First-principles data

FeNb4S8 (P6_3/mmc, No. 194), (0001)-oriented surface, terminated by 4 S, with 4 Nb beneath; r²SCAN; E_vac − EF: 6.15 eV
Mn2S4Zn (Fd-3m, No. 227), (100)-oriented surface, Mn2S2-terminated, with 2 S beneath; r²SCAN; E_vac − EF: 5.60 eV
CaGe2IrMn (I-4m2, No. 119), (001)-oriented surface, Ca-terminated, with Ge beneath; r²SCAN; E_vac − EF: 2.48 eV
Cu2Eu3P4Zn2 (P-3m1, No. 164), (10-10)-oriented surface, terminated by half a plane of Eu, with CuZnP2 beneath; r²SCAN; E_vac − EF: 1.92 eV
AlCuHo (P-62m, No. 189), (10-10)-oriented surface, Ho-terminated, with Cu beneath; r²SCAN; E_vac − EF: 3.17 eV
AlCo4Mn3 (I4/mmm, No. 139), (101)-oriented surface, terminated by half a plane of Co, with Al beneath; r²SCAN; E_vac − EF: 4.52 eV
TiMoC2 (R-3m), (10-11) surface, ending in C over Mo; r²SCAN; E_vac − EF: 5.50 eV
BRh3Zr (Pm-3m, No. 221), (110)-oriented surface, ZrRhB-terminated, with 2 Rh beneath; r²SCAN; E_vac − EF: 4.10 eV
Co4GaY4 (C2/m, No. 12), (100)-oriented surface, Y-terminated, with Y and Co beneath; r²SCAN; E_vac − EF: 2.58 eV
HfCoP (Pnma), (210) surface, ending in P over Hf; r²SCAN; E_vac − EF: 4.02 eV
D022 Pd3Ta, (101)-oriented surface, Pd-terminated, with Ta beneath; r²SCAN; E_vac − EF: 4.52 eV
BPd2 (Pnnm, No. 58), (010)-oriented surface, Pd-terminated, with B beneath; r²SCAN; E_vac − EF: 4.50 eV
TaWIr6 (P-6m2), (10-11) surface, ending in 2 Ir over WIr; r²SCAN; E_vac − EF: 4.75 eV
Ag4ScY3 (P4/mmm, No. 123), (110)-oriented surface, Ag4ScY3-terminated, with Ag4ScY3 beneath; r²SCAN; E_vac − EF: 3.38 eV
Hf4N (Pm-3m, No. 221), (110)-oriented surface, terminated by half a plane of Hf2N, with 2 Hf beneath; r²SCAN; E_vac − EF: 3.36 eV
Ag4P10Sn (R3m, No. 160), (0001)-oriented surface, Ag-terminated, with 3 P beneath; r²SCAN; E_vac − EF: 5.14 eV